Calculated properties

We ran r²SCAN+rVV10 on 5-atom Ti cluster on α-SiO$_{2}$(101) (cristobalite) with a surface F density of 4.9 nm⁻² (before reaction with the surface) (remark: this method missed its lab check; rests on an intact structure that is metastable against reacting with the surface; its magnetic state differs between methods; the flat form isn't level) and found that its energy of the heaped or upright form less the flat-lying form is -1.53 eV. We ran r²SCAN+rVV10 on a supported Mn_4 cluster on bare m-HfO$_{2}$($\bar{1}$11) (before reaction with the surface) (remark: this method missed its lab check; its magnetic state differs between methods) and found that its energy of the heaped or upright form less the flat-lying form is 0.28 eV. We ran PBEsol on 2-atom Au cluster on the clean buckled-dimer Si(100)-p(2×2) surface (before reaction with the surface) (remark: the same calculation in r2SCAN+rVV10 missed its lab check; may include a change of the surface itself; a much lower form may have been missed; the heaped form may be barely stable, or a saddle) and found that its energy of the heaped or upright form less the flat-lying form is 2.28 eV. We ran r²SCAN+rVV10 on a 6-atom Ru cluster on Ir(111) (unreacted with the surface) (remark: this method missed its lab check; the program warned about an electronic state; its magnetic state differs between methods) and found that its energy of the heaped or upright form less the flat-lying form is 1.01 eV. We ran HSE06+D3(BJ)//r²SCAN+rVV10 on the Mo_6 cluster on a 1T-HfS$_{2}$ monolayer (before reaction with the surface) (remark: the same calculation in r2SCAN+rVV10 missed its lab check; rests on an intact structure that is metastable against reacting with the surface; the flat form isn't level) and found that its energy of the heaped or upright form less the flat-lying form is -1.40 eV. We ran r²SCAN+rVV10 on a 4-atom Pt cluster on Pt(111) (unreacted with the surface) (remark: this method missed its lab check; the program warned about an electronic state) and found that its energy of the heaped or upright form less the flat-lying form is 0.53 eV. When a 5-atom Ti cluster on graphene (unreacted with the surface) is calculated with r²SCAN+rVV10 (remark: this method missed its lab check), the energy of the heaped or upright form less the flat-lying form is -0.92 eV. We ran PBEsol on a supported Mn_6 cluster on a single layer of WS$_{2}$ (before reaction with the surface) (remark: the same calculation in r2SCAN+rVV10 missed its lab check; the flat form isn't level) and found that its energy of the heaped or upright form less the flat-lying form is -1.57 eV. We ran r²SCAN+rVV10 on Pt_2 supported on single-layer h-BN (before reaction with the surface) (remark: this method missed its lab check) and found that its energy of the heaped or upright form less the flat-lying form is -0.43 eV. When Re_3 cluster on the clean α-Al$_{2}$O$_{3}$(0001) surface (before reaction with the surface) is calculated with rev-vdW-DF2 (remark: the same calculation in r2SCAN+rVV10 missed its lab check), the energy of the heaped or upright form less the flat-lying form is 0.06 eV. When In cluster with 6 atoms on Mo(110) (before reaction with the surface) is calculated with r²SCAN+rVV10 (remark: this method missed its lab check; a larger cell may hold a lower, longer shape), the energy of the heaped or upright form less the flat-lying form is 1.08 eV. When 4-atom Bi cluster on the unpassivated (001) surface of β-Mo$_{2}$N-type tetragonal W$_{2}$N (before reaction with the surface) is calculated with PBEsol (remark: the same calculation in r2SCAN+rVV10 missed its lab check; the surface is metastable, as it has a lower form), the energy of the heaped or upright form less the flat-lying form is 3.43 eV. When Al cluster with 6 atoms on Cu(100) (before reaction with the surface) is calculated with RPBE (remark: the same calculation in r2SCAN+rVV10 missed its lab check; a larger cell may hold a lower, longer shape), the energy of the heaped or upright form less the flat-lying form is 0.45 eV. When Al_3 cluster on the clean GaAs(110) surface (before reaction with the surface) is calculated with rev-vdW-DF2 (remark: the same calculation in r2SCAN+rVV10 missed its lab check; may include a change of the surface itself; an atom lies within the surface; the flat form isn't level), the energy of the heaped or upright form less the flat-lying form is 0.74 eV. We ran PBEsol on a cluster of 2 Pt atoms on TiN(111) where the next N layer is replaced in full by O (before reaction with the surface) (remark: the same calculation in r2SCAN+rVV10 missed its lab check; rests on an intact structure that is metastable against reacting with the surface; the heaped form may be barely stable, or a saddle; an idealized termination) and found that its energy of the heaped or upright form less the flat-lying form is 0.12 eV. We ran RPBE on Al cluster with 5 atoms on Ti(0001) (before reaction with the surface) (remark: the same calculation in r2SCAN+rVV10 missed its lab check; a larger cell may hold a lower, longer shape; the slab's magnetism may be an artefact) and found that its energy of the heaped or upright form less the flat-lying form is 1.28 eV. We ran r²SCAN+rVV10 on a 5-atom Rh cluster on Rh(111) (unreacted with the surface) (remark: this method missed its lab check; the program warned about an electronic state; the slab's magnetism may be an artefact; its magnetic state differs between methods) and found that its energy of the heaped or upright form less the flat-lying form is 0.95 eV. We ran r²SCAN+rVV10 on a 2-atom Ir cluster on bare wurtzite ZnO(10-10) (unreacted with the surface) (remark: this method missed its lab check; rests on an intact structure that is metastable against reacting with the surface) and found that its energy of the heaped or upright form less the flat-lying form is 1.19 eV. When a supported Bi_3 cluster on a single layer of MoS$_{2}$ (before reaction with the surface) is calculated with PBEsol (remark: the same calculation in r2SCAN+rVV10 missed its lab check), the energy of the heaped or upright form less the flat-lying form is 1.12 eV. We ran PBEsol on Pt cluster with 3 atoms on W(110) (before reaction with the surface) (remark: the same calculation in r2SCAN+rVV10 missed its lab check) and found that its energy of the heaped or upright form less the flat-lying form is 2.66 eV. We ran RPBE on Rh cluster with 4 atoms on Ru(0001) (before reaction with the surface) (remark: the same calculation in r2SCAN+rVV10 missed its lab check; a larger cell may hold a lower, longer shape) and found that its energy of the heaped or upright form less the flat-lying form is 1.24 eV. When a 4-atom W cluster on β-Si3N4(10-10) with 4.5 NH2 and 4.5 NH per nm² (unreacted with the surface) is calculated with PBEsol (remark: the same calculation in r2SCAN+rVV10 missed its lab check; rests on an intact structure that is metastable against reacting with the surface; the flat form isn't level), the energy of the heaped or upright form less the flat-lying form is -0.27 eV. When a 4-atom Ti cluster on bare TaC(100) (unreacted with the surface) is calculated with PBEsol (remark: the same calculation in r2SCAN+rVV10 missed its lab check; its magnetic state differs between methods), the energy of the heaped or upright form less the flat-lying form is 2.77 eV. When Sb_6 cluster on the clean GaN(10$\bar{1}$0) surface (before reaction with the surface) is calculated with rev-vdW-DF2 (remark: the same calculation in r2SCAN+rVV10 missed its lab check; a larger cell may hold a lower, longer shape; the flat form isn't level), the energy of the heaped or upright form less the flat-lying form is -0.58 eV.